Computed values

[r²SCAN+rVV10] K₂SiAs₂ [Ibam]: Wulff-averaged surface energy = 0.37 J/m², area fraction of the dominant facet family in the Wulff shape = 31 %, Wulff shape flatness = 1.16, elongation of the equilibrium crystal shape = 1.58, particle sphericity from the Wulff construction = 0.89, formation energy E_f of 5 nm NPs = -0.492 eV per atom
[r²SCAN+rVV10] GeAs4Se8 [F-43m]: mass density = 5.05 g cm⁻³, decomposition energy (negative if stable) = 47 meV atom⁻¹, atomisation energy per atom = 3.04 eV per atom
[r2SCAN] Li₂₉MgZnO(CN₂)₁₅(NH₂) [Cm]: shear modulus G = 15 GPa, Young's modulus of elasticity = 41 GPa
[r2SCAN] ThMg₂Si₂ [P-3m1]: magnetic moment per atom = 0.00 μB/atom
[r2SCAN] Li₂Pt₃As [R-3m]: calculated energy gap = 0.00 eV
[r²SCANh] ZnIn₂SnSb₄ [I-42m]: magnetic moment per atom = 0.00 μB/atom
[r²SCAN+rVV10] SrMgS₂ [R-3m]: ΔH_f = -2.02 eV per atom
[r2SCAN] Ba₄LaO₅ [I4]: elongation of the equilibrium crystal shape = 1, Wulff shape flatness = 1.01, area fraction of the dominant facet family in the Wulff shape = 54 %, Wulff-averaged surface energy = 0.44 J/m², formation energy E_f of 5 nm NPs = -2.755 eV per atom, particle sphericity from the Wulff construction = 0.88
[HSE06] K₂HgTiTe₄ [I-42m]: calculated lowest direct bandgap = 2.12 eV
[r²SCAN+rVV10] Sr4Th8Sn3Bi4Sb5 [P3m1]: ΔH_f = -1.00 eV per atom
[r2SCAN] Sc(SH)S [P3m1], (0001) surface (remark: may be polar): surface energy = 0.35 J/m²
[r²SCAN+rVV10] OsTeSe [P2₁3]: mass density = 11.08 g cm⁻³, decomposition energy (negative if stable) = 20 meV atom⁻¹, atomisation energy per atom = 4.80 eV per atom
[r2SCAN] Ti₆Cu₈O₃ [P-3], (2-1-12) facet: work function = 3.81 eV
[r2SCAN] Ag₁₅CuCd₈Ge₈Se₃₂ [P-4], (0 0 1) facet: surface energy = 0.34 J/m²
[r²SCAN+rVV10] Ag₂AuIn₃O₆ [C2/m]: ΔH_f = -1.26 eV per atom
[HSE06] normal spinel Mg2SnO4 [Fd-3m]: volume per atom = 11.2 A^3/atom
[r²SCAN+rVV10] Hf₁₅Ti₄C₁₆As₄ [P-3m1], (0001) facet: surface energy = 0.57 J/m²
[r2SCAN] Ca₃Mg₂Cu₂As₄ [P-3m1]: volume per atom = 21.3 A^3/atom
[r²SCANh] K₁₆N₁₆O₁₆ClF₃₁ [P1]: calculated energy gap = 3.99 eV
[r2SCAN] Sc₂IF₅ [P4/mbm]: mass density = 3.03 g cm⁻³, decomposition energy (negative if stable) = 26 meV atom⁻¹, atomisation energy per atom = 5.48 eV per atom
[r2SCAN] CsBa₆Zr₇O₂₁ [P6₃/mmc]: volume per atom = 15.3 A^3/atom
[r²SCAN+rVV10] tetragonal PbVO₃, (1 0 1) facet (remark: may be polar): surface energy = 0.93 J/m²
[RPBE against the same mixture relaxed again] Y₃Co₈Ge [P6₃/mmc], compare: mixture: E_RPBE(compound) − E_RPBE(competing-phase mixture) = 46 meV atom⁻¹
[r2SCAN] MnGeO4 [P42/m]: volume per atom = 11.3 A^3/atom